Crystal & Symmetry & Theory & Result \\
\hline
Sc$_{2}$HfPt$_{2}$ & P4/mbm, #127 & r²SCAN & Drude plasma frequency 2.91 eV; √⟨v_F²⟩ 2.71 ×10⁵ m/s; ρ$_{0}$ × λ 16.7 ×10⁻¹⁶ Ω m²; minimum plasma frequency 2.72 eV; largest principal plasma frequency 3.24 eV; electrical resistivity times electron mean free path (ρ·λ) for transport along the best axis 13.5 ×10⁻¹⁶ Ω m² \\
FeNb$_{3}$Se$_{10}$ & Pm, #6 & r²SCAN+rVV10 & Drude plasma frequency 1.54 eV; √⟨v_F²⟩ 2.62 ×10⁵ m/s; ρ$_{0}$ × λ 58.6 ×10⁻¹⁶ Ω m²; minimum plasma frequency 0.43 eV; largest principal plasma frequency 2.53 eV; electrical resistivity times electron mean free path (ρ·λ) for transport along the best axis 22.3 ×10⁻¹⁶ Ω m² \\
Pd$_{8}$GeSb$_{2}$ & C2/m, #12 & r²SCAN & Drude plasma frequency 4.43 eV; √⟨v_F²⟩ 5.82 ×10⁵ m/s; ρ$_{0}$ × λ 15.7 ×10⁻¹⁶ Ω m²; minimum plasma frequency 3.45 eV; largest principal plasma frequency 4.95 eV; electrical resistivity times electron mean free path (ρ·λ) for transport along the best axis 13.8 ×10⁻¹⁶ Ω m² \\
ScAl$_{2}$ & P6$_{3}$/mmc, #194 & r²SCAN & Drude plasma frequency 2.97 eV; √⟨v_F²⟩ 3.46 ×10⁵ m/s; ρ$_{0}$ × λ 20.3 ×10⁻¹⁶ Ω m²; minimum plasma frequency 1.69 eV; largest principal plasma frequency 3.44 eV; electrical resistivity times electron mean free path (ρ·λ) for transport along the best axis 15.5 ×10⁻¹⁶ Ω m² \\
ThCu$_{2}$Sn$_{2}$ & P4/nmm, #129 & r²SCAN & Drude plasma frequency 3.05 eV; √⟨v_F²⟩ 5.87 ×10⁵ m/s; ρ$_{0}$ × λ 34.4 ×10⁻¹⁶ Ω m²; minimum plasma frequency 1.66 eV; largest principal plasma frequency 3.54 eV; electrical resistivity times electron mean free path (ρ·λ) for transport along the best axis 26.6 ×10⁻¹⁶ Ω m² \\
Nb2PtAu & Cmmm & r²SCAN & Drude plasma frequency 5.92 eV; √⟨v_F²⟩ 6.35 ×10⁵ m/s; ρ$_{0}$ × λ 9.49 ×10⁻¹⁶ Ω m²; minimum plasma frequency 5.47 eV; largest principal plasma frequency 6.15 eV; electrical resistivity times electron mean free path (ρ·λ) for transport along the best axis 8.32 ×10⁻¹⁶ Ω m² \\
Ca$_{8}$Bi$_{5}$S & I$\bar{4}$, #82 & r²SCAN+rVV10 & Drude plasma frequency 1.62 eV; √⟨v_F²⟩ 2.55 ×10⁵ m/s; ρ$_{0}$ × λ 52.4 ×10⁻¹⁶ Ω m²; minimum plasma frequency 1.61 eV; largest principal plasma frequency 1.62 eV; electrical resistivity times electron mean free path (ρ·λ) for transport along the best axis 51.5 ×10⁻¹⁶ Ω m² \\
Fe$_{2}$RhSi & F$\bar{4}$3m, #216 & r²SCAN & Drude plasma frequency 4.87 eV; √⟨v_F²⟩ 5.46 ×10⁵ m/s; ρ$_{0}$ × λ 13.2 ×10⁻¹⁶ Ω m²; current spin polarisation P 92 % \\
Zr6MoBi2 & P-62m & r²SCAN & Drude plasma frequency 2.38 eV; √⟨v_F²⟩ 2.88 ×10⁵ m/s; ρ$_{0}$ × λ 26.0 ×10⁻¹⁶ Ω m²; minimum plasma frequency 1.86 eV; largest principal plasma frequency 3.17 eV; electrical resistivity times electron mean free path (ρ·λ) for transport along the best axis 14.7 ×10⁻¹⁶ Ω m² \\
Nb2MoPd & P4/mmm & r²SCAN & Drude plasma frequency 5.41 eV; √⟨v_F²⟩ 4.58 ×10⁵ m/s; ρ$_{0}$ × λ 8.33 ×10⁻¹⁶ Ω m²; minimum plasma frequency 5.04 eV; largest principal plasma frequency 6.08 eV; electrical resistivity times electron mean free path (ρ·λ) for transport along the best axis 7.04 ×10⁻¹⁶ Ω m² \\
ZrCu3Zn & P21/m & r²SCAN & Drude plasma frequency 3.80 eV; √⟨v_F²⟩ 4.21 ×10⁵ m/s; ρ$_{0}$ × λ 15.5 ×10⁻¹⁶ Ω m²; minimum plasma frequency 2.84 eV; largest principal plasma frequency 4.55 eV; electrical resistivity times electron mean free path (ρ·λ) for transport along the best axis 11.3 ×10⁻¹⁶ Ω m² \\
La5Sc4Sn4 & I4/m & r²SCAN & Drude plasma frequency 1.50 eV; √⟨v_F²⟩ 2.15 ×10⁵ m/s; ρ$_{0}$ × λ 52.6 ×10⁻¹⁶ Ω m²; minimum plasma frequency 1.01 eV; largest principal plasma frequency 2.16 eV; electrical resistivity times electron mean free path (ρ·λ) for transport along the best axis 26.7 ×10⁻¹⁶ Ω m² \\
Ca$_{3}$Zn$_{8}$Ga & R3m, #160 & r²SCAN & Drude plasma frequency 4.41 eV; √⟨v_F²⟩ 6.26 ×10⁵ m/s; ρ$_{0}$ × λ 16.9 ×10⁻¹⁶ Ω m²; minimum plasma frequency 4.28 eV; largest principal plasma frequency 4.48 eV; electrical resistivity times electron mean free path (ρ·λ) for transport along the best axis 15.9 ×10⁻¹⁶ Ω m² \\
Ca$_{2}$ScRh$_{5}$Ge$_{2}$ & P4/mbm, #127 & r²SCAN & Drude plasma frequency 3.50 eV; √⟨v_F²⟩ 4.95 ×10⁵ m/s; ρ$_{0}$ × λ 21.0 ×10⁻¹⁶ Ω m²; minimum plasma frequency 2.62 eV; largest principal plasma frequency 4.80 eV; electrical resistivity times electron mean free path (ρ·λ) for transport along the best axis 11.4 ×10⁻¹⁶ Ω m² \\
Y$_{2}$Ir$_{2}$Ga & Immm, #71 & r²SCAN & Drude plasma frequency 3.53 eV; √⟨v_F²⟩ 4.37 ×10⁵ m/s; ρ$_{0}$ × λ 19.2 ×10⁻¹⁶ Ω m²; minimum plasma frequency 2.44 eV; largest principal plasma frequency 4.87 eV; electrical resistivity times electron mean free path (ρ·λ) for transport along the best axis 11.4 ×10⁻¹⁶ Ω m² \\
Zr$_{4}$NbTe$_{4}$ & I4/m, #87 & r²SCAN & Drude plasma frequency 2.33 eV; √⟨v_F²⟩ 3.38 ×10⁵ m/s; ρ$_{0}$ × λ 32.6 ×10⁻¹⁶ Ω m²; minimum plasma frequency 2.01 eV; largest principal plasma frequency 2.87 eV; electrical resistivity times electron mean free path (ρ·λ) for transport along the best axis 21.7 ×10⁻¹⁶ Ω m² \\